DFT results

Within r²SCAN on r²SCAN+rVV10 geometries, a surface Ir atom (bonded to H and 9 Ir; level with the adsorbate-free surface's top heavy atom; one of 5 alike) beside reacted H2Se (split into Se (on Ir) and 2 × H (on Ir)) on bare Ir(111) (coverage 0.98 per nm²) (remark: other products may be lower) is found to have a net Bader charge of the iridium atom in the ground state of -0.03 e, a q_Bader(Ir) with the core hole (hole charge included) of -0.18 e and a spread of the Ir 4f7/2 initial-state shifts across like atoms (highest minus lowest) of 0.10 eV.